Computed values

1. Mo2RuPtSi2 [Pmc21], superlattice with 1/1 periodicity: r2SCAN density of states within about 0.4 eV of the Fermi level 0.700 states/eV per atom
2. Ti2Nb2MoCo3 [P4mm], superlattice with 2/2 periodicity: MS-B86bl density of states within about 0.4 eV of the Fermi level 0.680 states/eV per atom, spin polarisation near the Fermi level 35.84 %, largest spin moment on one atom 1.483 μB
3. CuAgCd10 [P4/mmm], superlattice with 1/1 periodicity: LDA density of states within about 0.4 eV of the Fermi level 0.363 states/eV per atom
4. TiV2MoN2 [Imm2]: LDA density of states within about 0.4 eV of the Fermi level 0.674 states/eV per atom
5. TaCoMo [P-4m2], superlattice with 2/2 periodicity: LDA density of states within about 0.4 eV of the Fermi level 1.157 states/eV per atom
6. Ca4Zn2Al [R-3m]: r2SCAN+SOC density of states within about 0.4 eV of the Fermi level 0.629 states/eV per atom
7. ordered Mo0.5W0.5BO4 [P-4], superlattice with 2/2 periodicity: r2SCAN density of states within about 0.4 eV of the Fermi level 0.283 states/eV per atom, spin polarisation near the Fermi level 18.43 %, largest spin moment on one atom 0.775 μB
8. SrInBi2 [P4/mmm]: HSE06 density of states within about 0.4 eV of the Fermi level 0.351 states/eV per atom